* one Cu atom on free-standing graphene with a six-atom hole (one ring) whose 6 rim atoms are replaced by O: RPBE on r²SCAN+rVV10 geometries (remark: the same calculation in r2SCAN+rVV10 missed its lab check) adsorption energy at the most stable site, relative to the isolated atom (positive = bound) -0.02 eV, transition-state energy relative to the isolated atom, for passage through the sheet 0.48 eV, relative energy of the deepest site (zero: adatom on pristine sheet) -0.08 eV, transition-state energy for passing through the sheet, relative to an adatom on the pristine sheet 0.37 eV
* tungsten aluminium boride MAB phase: RPBE (remark: not checked against measurements) square of the intraband plasma energy along the a axis 19.1 eV², ħ²ω_p² (Drude, E ∥ b) 4.68 eV², squared Drude plasma frequency (ħω_p)² along c 11.1 eV²
* amorphous In-Ga-Zn oxide (In:Ga:Zn = 2:3:1), O vacancy (charge +1; the missing O was bonded to 2 Ga and 1 Zn; nearest metals Ga at 1.8 Å, Zn at 2.1 Å, Ga at 2.2 Å, Zn at 2.8 Å and Ga at 3.2 Å): HSE (remark: not checked against measurements; a learned potential made the glass; it may ionize in a larger cell) excess energy over the mean of the next higher and next lower charge states (positive means never the ground state) 0.68 eV
* the gas-phase ligand exchange SiH3N(CH3)2 + AlH3 → SiH4 + AlH2(N(CH3)2): ωB97X-D3(BJ) entropy change of the reaction at 298 K and 1 bar -16.9 J/(mol K), ZPE contribution to the enthalpy of reaction 3.6 kJ mol⁻¹
* InGaZnO₄ (amorphous, quench rate = 3 K/ps), In atom (neighbours O at 2.04, 2.14, 2.28, 2.41 and 2.58 Å; H at 1.78 Å; nearest metal In at 3.14 Å; 1.78 Å from the defect) at an O vacancy holding one H (charge -1; as H on metal; the missing O was bonded to 2 In and 1 Zn; nearest metals Zn at 1.4 Å, Ga at 1.5 Å, In at 2.4 Å, Zn at 2.9 Å and Zn at 3.5 Å): r²SCAN (remark: such values missed their lab check, which had only other elements; a learned potential made the glass; metals trap two of the electrons, and in HSE06 such forms are almost never as stable as charge +1) nuclear quadrupole interaction constant C_Q(¹¹⁵In) -326 MHz, quadrupolar asymmetry 0.81
* bare (110) facet of RuAl, etch step CCl4(g) → CCl3 (on 1 Ru) + Cl (on 1 Ru), where the CCl3 is held only through its Cl, with no bond from its C to the surface (CCl4 breaking its C-Cl bond), 1.00 nm² cell: r²SCAN+rVV10 (remark: r2SCAN+rVV10's magnetism here may be an artefact) Bader atomic charge of the reacting aluminum atom in the transition-state structure 1.78 e, Bader atomic charge of the reacting carbon atom in the transition-state structure 0.40 e, Bader atomic charge of the reacting chlorine atom in the transition-state structure -0.44 e
* amorphous Ga-Zn mixed oxide with a molar Ga-to-Zn ratio of 1:2, Zn atom (bonded to 4 O; 3.49 Å from the defect) at an O vacancy (charge 0; the missing O was bonded to 2 Ga and 1 Zn; nearest metals Ga at 1.6 Å, Ga at 1.6 Å, Zn at 2.9 Å, Zn at 3.4 Å and Zn at 3.4 Å): r²SCAN (remark: not checked against measurements; a learned potential made the glass; includes a lasting rearrangement of the glass; with the core hole its sign may differ) initial-state Zn 1s binding energy relative to the average for zinc in the defect-free film 0.10 eV, initial-state zinc 1s core-electron binding energy minus that of the same atom without the defect -0.20 eV
* COH adsorbed on Co/Si-terminated CoSi2(110): rev-vdW-DF2 q_Bader(ads) -1.45 e, adsorption-induced work function change at a coverage of one adsorbate per 1.21 nm² -0.16 eV, top harmonic vibrational frequency of the adsorbed species 3590 1/cm
* TaN (space group P-6m2), Ta migration by the vacancy mechanism, self-diffusion: PBEsol on r²SCAN geometries (remark: not checked against measurements; activation energies built on it missed their lab check) barrier to long-range 3D migration 3.86 eV
* diamond-cubic germanium, substitutional boron (B_Ge), charge -1, no free-carrier scattering, 1e20 defects/cm³: PBEsol (partly with r²SCAN force constants) + T-matrix and Boltzmann transport (remark: the same calculation in r2SCAN missed its lab check on dopants that give free carriers; from a small supercell, whose images affect the defect strongly; the host's gap nearly or wholly closes in this functional) average rate of phonon scattering by defects at 0.5 THz from bond-stiffness changes alone 0.0031 ns⁻¹, average rate of phonon scattering by defects at 1 THz from bond-stiffness changes alone 0.070 ns⁻¹, average rate of phonon scattering by defects at 1.5 THz from bond-stiffness changes alone 1.0 ns⁻¹, average rate of phonon scattering by defects at 2 THz from bond-stiffness changes alone 13 ns⁻¹, average rate of phonon scattering by defects at 3 THz from bond-stiffness changes alone 47 ns⁻¹, average rate of phonon scattering by defects at 4 THz from bond-stiffness changes alone 1.3 ns⁻¹
* titanium disilicide (space group Fddd), free-standing (001) nanofilm (thickness 1.7 nm), with a the shortest axis and c the longest, 8 atomic layers: r²SCAN separation of atomic planes 1 and 2 from the top after relaxation 2.121 angstrom, separation of atomic planes 2 and 3 from the top after relaxation 2.143 angstrom, separation of atomic planes 3 and 4 from the top after relaxation 2.121 angstrom
* γ-InSe (space group R3m), Sn on Se's site, on the 3a site with 3 In neighbours at a mean 2.65 Å: r²SCAN+rVV10 unpaired electron number in the q = 0 state 0.0, unpaired electron number in the q = -1 state 1, unpaired electron number in the q = -2 state 0.0, local magnetic moment on the Sn atom in charge state -1, within its PAW sphere 0.20 Bohr magnetons
* Si–O bond breaking in Si(OH)₃-OHf(OH)₃ (a cluster representing hafnium silicate) via H₃O⁺-assisted hydrolysis in water, 3 further explicit waters, etchant at 1 mol/L, associative path: PBE0-D3(BJ)/SMD//B3LYP-D4 (remark: this method missed its lab check; the metal has fewer neighbors than in many solids, so may react far more easily than its film; the metal may hold too few waters; forms with a further bridge, which can be much lower, were left out) ΔG‡ at 25 °C (maximum rise in G from the reactants or any prior minimum) 76.1 kJ mol⁻¹, log10 of the Eyring rate constant per bond (s⁻¹) at 25 °C and 1 M etchant -0.5
* a-SiO₂ surface, OH coverage 4.1 nm⁻², reaction O-H* + O-WCl4* → (O)2WCl3* + HCl (later ligand exchange; following O-H* + WCl5 → O-WCl4* + HCl; the grafted W is bonded to one O and one OH of the surface), 1.45 nm² cell: rev-vdW-DF2//r²SCAN+rVV10 (remark: r2SCAN+rVV10 missed its lab check on barriers; a higher saddle may lie on the way; a lower path may exist; one patch of a glass that a learned potential made) activation energy 0.64 eV, reverse reaction barrier relative to the adsorbed product state 0.04 eV, overall activation energy, largest rise from any state to a later one, with desorption included 0.98 eV
* gas-phase ion-pair formation e⁻ + Ru(EtCp)(dmpd) → Ru(dmpd)⁺ + EtCp⁻ + e⁻, dmpd: 2,4-dimethylpentadienyl: PBE0-D3(BJ)//ωB97X-D3(BJ) (remark: not checked against measurements) 0 K thermochemical threshold energy 9.20 eV
* S at the Σ9 (111)/(-1-15)[1-10] asymmetric tilt grain boundary in fcc Cu, substituting for Cu, 1.0 solute atoms per nm²: LAK + Landauer transport (remark: the same calculation in r2SCAN missed its lab check on pure metals' clean boundaries; a lower structure may exist; may not be converged) impurity-induced excess boundary resistance (resistance × area) 0.134 fΩ m², RA product 0.280 fΩ m², average electron reflection coefficient, incident from the (111) grain 23.5 %, average electron reflection coefficient, incident from the (1̄1̄5) grain 24.2 %, area-normalised Landauer conductance, G/A 0.8534 ×10¹⁵ S/m²
* wurtzite ZnO (space group P63mc), As on Zn's site, charge +2, spin 1/2, about C3v symmetry, nucleus: Zn with 4 O at 1.93 to 2.09 Å, 3.33 Å from the atom with the most spin, mean of 6 alike: r²SCAN on HSE06 geometries (remark: this charge is never the stable one; the isotropic part lacks core polarization) isotropic hyperfine coupling constant of ⁶⁷Zn 6.96 MHz, b(⁶⁷Zn) (hyperfine convention A∥ = a + 2b) 0.67 MHz
* layered Ruddlesden-Popper perovskite Ca₃Hf₂O₇, (001) film at -2% biaxial strain, space group Cmc21, the ideal Ruddlesden-Popper cell's axes a ≤ b, single domain at 0 K and fixed strain: GGA-PBEsol (remark: not checked against measurements) effective out-of-plane k value over ±1 MV/cm 25.1, field-induced polarization perpendicular to the film at 1 MV/cm 2.14 μC/cm2, electrostatic energy density stored at 1 MV/cm along the film normal 1.07 J/cm³
* wurtzite gallium mononitride (space group P6₃mc), iron on the gallium site (Fe_Ga), charge 0, spin 5/2, about C3v symmetry, nucleus: N with 3 Ga at 1.95 Å and 1 Fe at 1.97 Å, 1.97 Å from the atom with the most spin: HSE p contribution to the site's PAW-sphere spin magnetisation 0.098 electrons
* a-Si₃N₄ with 4.3 NH₂/nm² and 4.3 NH/nm², reaction CH3O3S* + H2 → MeSO3H + H* at a full inhibitor layer of methanesulfonic acid (bound by MeSO3H + NH2* → CH3SO3* + NH3; 3.4 per nm²), 1.16 nm² cell, gas at 10 Pa: transition-state theory on HSE06-D3(BJ)//r²SCAN+rVV10 (remark: r2SCAN+rVV10 missed its lab check on layers' densities and losses; its edge-sharing tetrahedra may be unusually reactive; one patch of a glass that a learned potential made; the slab has a lower form) Arrhenius activation energy for reaction from the adsorbed state (250 °C) 2.07 eV, log10 of the rate constant from the adsorbed state in s⁻¹ at 250 °C -10.4, log10 of the reverse rate constant in s⁻¹ at 250 °C 0.9, Arrhenius activation energy for desorption of the gaseous product at 250 °C 0.63 eV, base-10 logarithm of the product desorption rate constant in s⁻¹ at 250 °C 10.0, log10 of the reaction probability at 250 °C -23.1
* amorphous In-Ga-Zn oxide (In:Ga:Zn = 10:1:1), In atom (neighbours O at 2.08, 2.13, 2.13 and 2.27 Å; H at 1.84 Å; nearest metal In at 3.31 Å; 1.84 Å from the defect) at an O vacancy holding one H (charge +1; as H on metal; the missing O was bonded to 4 In; nearest metals In at 2.1 Å, In at 2.2 Å, In at 2.3 Å, In at 2.6 Å and In at 3.5 Å): HSE06 on r²SCAN geometries (remark: such values missed their lab check, which had only other elements; a learned potential made the glass) nuclear quadrupole interaction constant C_Q(¹¹⁵In) 75 MHz, quadrupolar asymmetry 0.50
* bulk NiCl₂ crystal (space group R-3m), etch reaction NiCl2(s) + CF3COOH(g) → NiCl(CF3COO)(g) + HCl(g): ωB97M-V//r²SCAN+rVV10 (remark: only r2SCAN+rVV10 has a lab check's verdict) net reaction energy per atom removed 2.85 eV
* reaction 3 Rh(C2H4)2Cp(g) + 8 SiH2I2(g) → Rh3Si4(s) + 3 CpH(g) + 4 SiI4(g) + 6 C2H4(g) + 13/2 H2(g): ωB97M(2) with measured sublimation enthalpies and rev-vdW-DF2's formation energy of the solid (remark: the same calculation in ωB97M-V missed its lab check) heat of reaction at 298 K (ΔH) -4.15 eV
* AlCl3 adsorbed on bare 4H-SiC(11-20), coverage 0.93 per nm², intact: RPBE-D3//r²SCAN+rVV10 (remark: the same calculation in r2SCAN+rVV10 missed its lab check) ΔE_ads relative to ½ Al₂Cl₆(g) -2.69 eV
* clean (0001)-oriented α-Al₂O₃ slab, reaction Al* + 3 Hhfac(g) → Al vacancy holding 3 H + Al(hfac)3(g) at a top Al atom (originally bonded to 3 O), 1.37 nm² cell: ωB97M-V//r²SCAN+rVV10 (remark: r2SCAN+rVV10 missed its lab check on which materials etch) net reaction energy per atom removed -3.45 eV
* Ge dangling bond (backed by two Si and one Ge) with added F near the interface of SiO2 on relaxed Si0.25Ge0.75(001), 0.9 Å into the Si0.25Ge0.75 from interface 1: r²SCAN (remark: one site in one model; the site was built around H, so may be tight; a lower structure may be missing; not checked against measurements) detachment energy of fluorine as a free atom, with the charge state staying at 0 5.03 eV, binding energy (BE) relative to gas-phase atomic F (EF − E_VBM = 0 in Si₀.₂₅Ge₀.₇₅, positive means bound) 5.03 eV, binding energy relative to an isolated F atom with the Fermi level at midgap of Si₀.₂₅Ge₀.₇₅ (positive = bound) 4.80 eV, fluorine binding energy referenced to the isolated atom in the n-type limit (Fermi energy at the CBM of Si₀.₂₅Ge₀.₇₅, positive if favorable) 4.57 eV
* F_O in amorphous In-Zn oxide (In:Zn = 2:1), at an O site originally bonded to Zn at 2.07 Å, Zn at 2.10 Å, In at 2.17 Å, In at 2.32 Å: DD-PBE0 (remark: a learned potential made the glass; not checked against measurements; one site in one model; includes a lasting rearrangement of the glass) (+1/-1) thermodynamic transition level below the conduction band edge -1.26 eV
* electron-impact dissociative attachment of RhF₅ gas forming RhF₄ and F⁻: r²SCAN-D4//ωB97X-D3(BJ) (remark: not checked against measurements) 0 K thermochemical threshold energy -1.43 eV
* ruthenium monosilicide (space group Pm3̄m), titanium on the ruthenium site (Ti_Ru): PBEsol + defect scattering theory (remark: not checked against measurements; it's magnetic in only some functionals) Δρ0/c in the dilute limit 41.5 μΩ cm per at.%
* Si0.5Ge0.5(100), with OH on each dimer's Si and H on its Ge, on alternate sides of the row, etch step (*Ge)(*GeH)(*Si)Si(OH) + H2O(g) → (*Ge)(*Si)Si(OH)2 + *GeH2 (H2O breaking the Si-Ge dimer bond), at the Si that starts bonded to O at 1.66, Si at 2.36, Ge at 2.40 and Ge at 2.46 Å, whose 2.46 Å bond breaks, 1.22 nm² cell: r²SCAN+rVV10 (remark: one random arrangement of the alloy) Si-O distance at the transition state (a bond that the reaction forms) 1.88 Å, Ge-H distance at the transition state (a bond that the reaction forms) 2.35 Å, scissile O–H bond length in the transition structure 0.99 angstrom, scissile Si–Ge bond length in the transition structure 3.10 angstrom
* amorphous In-Zn mixed oxide with a molar In-to-Zn ratio of 1:2, O atom (bonded to 4 In; 3.40 Å from the defect) at interstitial H (charge +1; as a hydroxyl; nearest metals Zn at 2.5 Å, Zn at 2.5 Å, In at 2.7 Å, In at 2.9 Å and Zn at 3.1 Å): LAK on r²SCAN geometries (remark: such values missed their lab check; a learned potential made the glass; includes a lasting rearrangement of the glass; the sign means little, as η is near 1) C_Q(¹⁷O) -1.76 MHz
* aqueous Si-O bond breaking by two HF etchant molecules in the Si(CH₃)(OH)₂-OSiH₃ cluster model of low-k carbon-doped oxide, 3 further explicit waters, etchant at 1 mol/L, its parts already together, associative path: r²SCAN-D4/SMD//B3LYP-D4 (remark: this method missed its lab check) ΔG‡ at 25 °C (maximum rise in G from the reactants or any prior minimum) 66.6 kJ mol⁻¹, log10 of the Eyring rate constant per bond (s⁻¹) at 25 °C and 1 M preassociated etchant 1.1